r2SCAN+D3(BJ) run on trigonal BaPtSr (11-20) [P3m1], 6.6-Å-thick slab finished: surface energy γ = 0.66 J/m2
GGA-PBEsol run on tetragonal ordered In0.2Al0.8N (100) [I-4], 14.2-Å-thick slab finished: surface energy γ = 3.47 J/m2